First-principles data

Task: estimate the HSE06 on r2SCAN geometries result for a Ga atom (bonded to 4 O at 1.81 to 1.92 Å) (the highest in coupling of 3 such) in amorphous phase of In-Ga-Zn-O with 1:2:1 cation stoichiometry (pristine, quenched model 2) (remark: such values missed their lab check; a learned potential made the glass).
Answer: ⁷¹Ga quadrupole coupling constant (C_Q) 19.0 MHz

Task: estimate the RPBE//r2SCAN+rVV10 result for the reaction Ga(CH3)3(g) → Ga(CH3)2* + CH3* (dissociative adsorption; Ga(CH3)2 goes to the N rest atom and CH3 to the Al adatom) at an adatom and the nearest rest atom (bare Al and bare N) on clean AlN(000-1)-(2×2) surface with Al adatoms (1.00 nm² surface cell) (remark: r2SCAN+rVV10 missed its lab check on barriers).
Answer: ΔE‡ (from the adsorbed state) 0.07 eV, energy of the transition state above the separated reactants -1.32 eV and reverse barrier 1.00 eV

Q: What does binary-encounter-Bethe (BEB) theory on Hartree-Fock orbitals with an ωB97M-V threshold give for gaseous InFBr (name: bromofluoroindium) (remark: not checked against measurements)?
A: The maximum total EI cross section is 8.43 Å² and the electron energy E_max at peak ionization cross section is 78 eV.

Q: What does r2SCAN+rVV10//rev-vdW-DF2 give for the splitting of SiClN(CH₃)₂* into N(CH₃)₂* and SiCl* on the Mo₃Si(110) surface with silicon as the outermost layer (remark: the same calculation in rev-vdW-DF2 missed its lab check)?
A: The activation energy (Ea) relative to the adsorbed reactant state is 0.69 eV.

Task: estimate the rev-vdW-DF2 result for Al(CH3CH(CH3)O)(N(CH3)2)2 adsorbed on Al-terminated Al3Ti(110) (remark: this method missed its lab check).
Answer: adsorption energy E_ads (negative = bound) -3.02 eV and formation energy E_f with respect to solid aluminum and gaseous CH₄, H₂O, NH₃ and H₂ 1.66 eV

Task: estimate the ωB97M-V//r2SCAN+rVV10 result for SiH(NMe2)3 adsorbed on α-cristobalite SiO2(101) with 4.9 single silanols per nm² (coverage 0.61 per nm², intact) (remark: the same calculation in r2SCAN+rVV10 missed its lab check).
Answer: adsorption energy (negative if bound) -0.96 eV

Q: What does transition-state theory on optB88-vdW//r2SCAN+rVV10 give for MoO2Cl2 adsorbed on a full inhibitor layer of acetylacetone (enol) (bound by Hacac → C5H7O2* + ½ H2; 2.4 per nm²) on clean Pt(111) (cell footprint 1.67 nm², gas pressure set to 10 Pa) (remark: not checked against measurements; with estimated vibrations)?
A: The log10(θ) at adsorption-desorption equilibrium for the intact molecule, 400 °C, reactions ignored is -7.9.

Q: What does r2SCAN+rVV10 give for single Cu atom on a freestanding hexagonal-phase SiO₂ bilayer, pristine (at the saddle point for penetration through the sheet)?
A: The d⊥ from the sheet mid-plane is 2.57 Å, the Bader charge of Cu is 0.14 e, the Hirshfeld atomic spin moment, Cu is 0.58 μ_B, the N↑ − N↓ is 1 μ_B, the shortest Cu-O distance is 2.69 Å and the shortest Cu-Si distance is 3.19 Å.

Task: estimate the r2SCAN ΔSCF on r2SCAN+rVV10 geometries result for a C atom (in C2H6ClSi; bonded to 3 H and Si; one of 2 alike) of reacted SiMe2Cl2 (split into C2H6ClSi (on O and Ru) and Cl (on Ru)) on Ru(0001)-(2×2) with 0.25 ML of O in hcp sites (adsorbed at a surface density of 0.99 × 10¹⁴ per cm²) (remark: not checked against measurements; other products may be lower).
Answer: initial-state part of the C 1s shift (relative to C bonded to 3 H and Si in gaseous SiMe2Cl2, after adding the adsorbate-free surface's work function) 0.69 eV

Q: What does HSE give for Ti on Si's site next to a vacancy of N in β-Si3N4 in P63/m (charge -2, spin 1/2, on the N site with 3 Si at a mean 1.74 Å, about Cs symmetry, nucleus: Ti with 3 N at 2.00 to 2.02 Å, part of the defect and with the most spin) (remark: transition-metal guests' couplings missed their lab check; much of the isotropic part may be the PAW potential's error; the orbital term is left out, and may be large)?
A: The ⁴⁷Ti Fermi contact term a_iso is 27.8 MHz.

Task: estimate the ωB97M-V/C-PCM//B3LYP-D4 result for the aqueous etch step in which HF breaks the Si-O bond of the Al-silicate cluster Si(OH)₃-OAl(OH)₂(H₂O) (explicit solvation by 3 further H2O, 1 mol dm⁻³ etchant, associative mechanism as an alternative to the lowest route found) (remark: this method missed its lab check; the metal has fewer neighbors than in many solids, so may react far more easily than its film; the metal may hold too few waters; forms with a further bridge, which can be much lower, were left out).
Answer: ΔG‡(25 °C, largest rise from reactants or any earlier minimum) 78.2 kJ/mol

Q: What does a collision-limit estimate on CCSD(T)//PBE0-D3(BJ) give for the gas-phase reaction BiEt → Bi + Et (remark: not checked against measurements)?
A: The log10 of the upper limit to the high-pressure-limit rate constant (s⁻¹) at 200 °C is 0.0, the log10 of the upper limit to the high-pressure-limit rate constant (s⁻¹) at 300 °C is 2.9 and the log10 of the upper limit to the high-pressure-limit rate constant (s⁻¹) at 400 °C is 4.9.

Q: What does ωB97M-V//ωB97X-D3(BJ) give for gaseous ScF3 (name: scandium trifluoride)?
A: The IP_ad is 12.98 eV.

Q: What does r²SCAN give for an O atom (bonded to 1 In and 3 Zn; to 2 In and 2 Zn without the defect; 3.96 Å from the defect) at an O vacancy holding one H (charge +1; as H on metal; the missing O was bonded to 1 In, 1 Ga and 1 Zn; nearest metals Ga at 1.6 Å, Zn at 2.1 Å, In at 2.5 Å, Zn at 3.0 Å and In at 3.6 Å) in underdense amorphous InGaZnO₄ of density 5.24 g/cm³ (remark: not checked against measurements; a learned potential made the glass; without the cell's charged background, about 0.2 eV higher per unit of positive charge; with the core hole its sign may differ)?
A: The initial-state ΔBE(O 1s) vs. the O mean in the defect-free film is -0.31 eV and the initial-state O 1s core-level binding energy shift relative to the same atom in the defect-free structure is -0.18 eV.

Task: estimate the PBEsol ΔSCF on r2SCAN+rVV10 geometries result for a C atom (in C4H12N, which has no bond to the surface; bonded to 2 H, N and C) of reacted BuNH2 (turned into C4H12N (with H from the slab, with no bond to the surface)) on fully oxygen-covered TiN(111), with the O adatoms extending the N sublattice and a third of them carrying H (adsorbed at a surface density of 1.08 × 10¹⁴ per cm²) (remark: not checked against measurements; an idealized termination; other products may be lower; a charge-transfer final state, so the main line may lie higher).
Answer: core-level C 1s binding-energy shift (relative to C bonded to 2 H, N and C in gaseous BuNH2, after adding the adsorbate-free surface's work function) 0.22 eV

Q: What does r2SCAN+rVV10 give for the reaction O-H* + ZnMe2 → O-ZnMe* + CH4 (first ligand exchange) on hydroxylated wurtzite ZnO(0001) (5.6 bridging OH nm⁻²) (1.08 nm² surface cell) (remark: the polar slab has an unscreened field; the saddle covers only a later part of the step)?
A: The zero-point contribution to the forward activation energy, from the start of the path is -0.11 eV and the ZPE contribution to the saddle-point energy relative to the separated reactants is -0.06 eV.

Task: estimate the r²SCAN result for hexagonal Zr₅GaSn₃ in P6₃/mcm, hexagonal (structure optimized with r2SCAN).
Answer: average Fermi velocity 3.44 ×10⁵ m/s

Q: What does HSE06 ΔSCF on r2SCAN+rVV10 geometries give for a surface Si atom (bonded to 3 Si, and to O of the adsorbate; 0.4 Å below the adsorbate-free surface's top heavy atom) beside intact adsorbed acetone on bare Si(100) slab with p(2×2) dimer buckling (adsorbed at a surface density of 0.85 × 10¹⁴ per cm²)?
A: The binding energy Eb of the silicon 2p3/2 level with respect to the vacuum level of the surface without adsorbates (calibrated to one measured line) is 104.67 eV and the Si 2p3/2 core-level shift with respect to the substrate line is 0.38 eV.

Task: estimate the r2SCAN-D4/SMD//B3LYP-D4 result for the aqueous cleavage of the Si-O bond of SiH2(OSiH3)-OSiH3 (a cluster model of hydrogen silsesquioxane) by water (helped by H3PO4) (3 additional explicit H₂O, etchant at 1 mol L⁻¹, associative reaction path) (remark: this method missed its lab check).
Answer: ΔG‡(25 °C, largest rise from reactants or any earlier minimum) 66.4 kJ/mol and decadic logarithm of the Eyring–Polanyi rate per bond in s⁻¹ at 25 °C with etchant at 1 mol dm⁻³ 1.2

Task: estimate the r2SCAN+rVV10 result for wurtzite AlN alloyed with Ga and Y at 12.5% and 12.5% of the cation sites, respectively (zero stress, one Al₃₆Ga₆Y₆N₄₈ special quasirandom structure (SQS), single-domain) (remark: not checked against measurements).
Answer: elastic constant C11 327 GPa, elastic constant C12 138 GPa, elastic constant C13 119 GPa, elastic constant C33 306 GPa and elastic constant C44 95 GPa

Q: What does transition-state theory on r2SCAN+rVV10 give for the reaction OH* + imidazole → N2C3H3* + H2O on amorphous HfO₂ with 6.7×10¹⁴ OH/cm² (cell footprint 1.19 nm², gas pressure set to 10 Pa) (remark: this method missed its lab check on sticking probabilities; one patch of a glass that a learned potential made; with estimated vibrations)?
A: The log10 of the prefactor of the reaction from the adsorbed state in s⁻¹ at 250 °C is 12.8 and the log10(k/s⁻¹) from the adsorbed state at 250 °C is 7.8.

Task: estimate the r²SCAN result for an yttrium-on-carbon substitution in zinc-blende SiC (net charge +3, off-centre Y in the optimised geometry).
Answer: off-center displacement of Y 0.99 Å

Task: estimate the r2SCAN+rVV10//rev-vdW-DF2 result for the elementary step SiBr₃* + * → SiBr₂* + Br* on Mo(111) (remark: not checked against measurements).
Answer: reaction energy with each species adsorbed separately -1.05 eV

Q: What does r2SCAN+rVV10 give for a freestanding GaN thin film with (0001) orientation and 3 cation layers derived from the wurtzite structure (P63mc) (2×2 cell, with 1 × (N³⁻ added on the positive face and N³⁻ taken off on the negative face) per 35 Å² cell) (remark: not checked against measurements)?
A: The ⟨dM–N⟩ for μ_3-N at the positive polar surface is 2.00 Å, the avg. Bader charge of N (CN = 3, +P surface) is -1.35 e, the ⟨dM–N⟩ for μ_4-N at the positive polar surface is 1.97 Å and the avg. Bader charge of N (CN = 4, +P surface) is -1.57 e.